Computed values

formula & symmetry & theory & volume [Å³/atom] \\
\hline
IrCoGeSi & P21 & GGA-PBE & 13.3 \\